Computed values

Task: estimate the rev-vdW-DF2 result for TaF5 (C2/m) (remark: has imaginary modes).
Answer: nearest-neighbour F-F distance 2.643 Å and closest F-Ta contact 1.847 Å